compound  symmetry  method  net magnetic moment μ [μB per atom]
ordered Tc2Ge0.5Si0.5  No. 123  PBEsol  0.00
HfRu2Ir2Ga3  No. 160  r2SCAN+rVV10  0.00
CoVO4  No. 9  r2SCAN+U  0.00
Rb2UWSb2O12  No. 12  r²SCAN  0.00
TiRuGe  No. 189  r²SCAN  0.00
Ba4GeAs4  P-43n  HSE06  0.00
CaWON2  No. 145  rev-vdW-DF2  0.00
SrCu9Au4  No. 140  r²SCAN  0.00
indium(III) arsenide (InAs)  No. 136  r2SCAN+rVV10  0.00
VMo3N  No. 129  r²SCAN  0.00
AgCuO2  No. 88  r2SCANh  0.00
Ag2Mg5Cd3I18  No. 150  r2SCAN+rVV10  0.00